| crystal | symmetry | system | functional | remark | result |
|---|---|---|---|---|---|
| sapphire (alumina) | - | copper-on-aluminum substitution (CuAl), lowest-energy configuration for each charge state | DFT (r2SCAN) | not checked against measurements | relaxation volume (charge 0) 2.4 Å³ |
| CuAu-I ordered InGaAs2 | P-4m2 | Si on In's site next to interstitial H, an ordered alloy, in its lowest form at each charge | hybrid DFT (HSE06) | the pair may not be bound; not checked against measurements | relaxation volume (charge +2, Fermi level at the valence band top) 3.6 Å³; relaxation volume (charge +2, Fermi level at the conduction band bottom) 36.7 Å³; slope of the formation energy with tensile biaxial strain in the (001) plane (charge +2, Fermi level at the valence band top) -104 meV/%; slope of the formation energy with tensile strain under uniaxial stress along [100] of the tetragonal cell (charge +2, Fermi level at the valence band top, minimum over orientations) -69 meV/%; slope of the formation energy with tensile strain under uniaxial stress along [100] of the tetragonal cell (charge +2, Fermi level at the valence band top, maximum over orientations) -33 meV/% |
| polar orthorhombic hafnium oxide | Pca2₁, orthorhombic | nitrogen-on-oxygen substitution (NO), lowest-energy configuration for each charge state | DD-r2SCAN | not checked against measurements | relaxation volume (charge -1, Fermi level at the valence band top) 2.9 Å³; relaxation volume (charge -1, Fermi level at the conduction band bottom) 1.1 Å³; slope of the formation energy with tensile biaxial strain in the (001) plane (charge -1, Fermi level at the valence band top) -39 meV/%; slope of the formation energy with tensile strain under uniaxial stress along [100] (charge -1, Fermi level at the valence band top) 13 meV/% |
| sinoite (disilicon dinitride oxide) | - | fluorine–vacancy complex (FO–VN), lowest-energy configuration for each charge state | DFT (r2SCAN) | not checked against measurements | relaxation volume (charge -2, Fermi level at the valence band top) 2.1 Å³; relaxation volume (charge -2, Fermi level at the conduction band bottom) -19.2 Å³; slope of the formation energy with tensile biaxial strain in the (001) plane (charge -2, Fermi level at the valence band top) -138 meV/%; slope of the formation energy with tensile strain under uniaxial stress along [100] (charge -2, Fermi level at the valence band top) -37 meV/% |
| theta-tantalum nitride | - | gallium-on-tantalum substitution (GaTa) | DFT (PBEsol) | not checked against measurements | relaxation volume 0.3 Å³; slope of the formation energy with tensile biaxial strain in the (001) plane 34 meV/%; slope of the formation energy with tensile strain under uniaxial stress along [100] 12 meV/% |
| IGZO (InGaZnO₄) | P2/m, monoclinic | fluorine–fluorine complex (F_O–Fᵢ), cations ordered, energetically most favourable configuration at each charge | HSEsol | not checked against measurements | relaxation volume (charge 0) 9.9 Å³; slope of the formation energy with tensile biaxial strain in the (001) plane (charge 0) -232 meV/%; slope of the formation energy with tensile strain under uniaxial stress along [100] (charge 0) -57 meV/% |
| diamond cubic silicon | - | aluminum–carbon complex (Al_Si–Cᵢ), lowest-energy configuration for each charge state | DD-r2SCAN | - | relaxation volume (charge 0) 11.6 Å³; slope of the formation energy with tensile biaxial strain in the (001) plane (charge 0, minimum over orientations) -165 meV/%; slope of the formation energy with tensile biaxial strain in the (001) plane (charge 0, maximum over orientations) 58 meV/%; slope of the formation energy with tensile strain under uniaxial stress along [110] (charge 0, minimum over orientations) -77 meV/%; slope of the formation energy with tensile strain under uniaxial stress along [110] (charge 0, maximum over orientations) 102 meV/% |
| α-quartz SiO2 | P3221 | interstitial H, in the lowest form on its migration path | hybrid DFT (HSE06) | a rival form or path lies close; not checked against measurements | relaxation volume (charge -1, Fermi level at the valence band top) 19.3 Å³; relaxation volume (charge -1, Fermi level at the conduction band bottom) 2.4 Å³ |